Computed values

1. manganese selenophosphate [R-3], under 4 GPa: HSE06 theoretical electronic band gap 1.8 eV [experimental value: MnPSe3 (R-3) at ambient pressure: optical gap = 2.5 eV]
2. ordered InAs0.625Sb0.375 [Pmm2], Pmm2 chemical order, 54% hetero-pairs: PBE theoretical electronic band gap 0.0 eV
3. cubic aluminium antimonide: GW (G0W0@PBE) theoretical electronic band gap 1.7 eV [experimental value: band gap = 1.6 eV (zincblende, 0 K)]
4. ordered Ga0.5Al0.5N [Pmc21]: HSE06@PBE theoretical electronic band gap 4.3 eV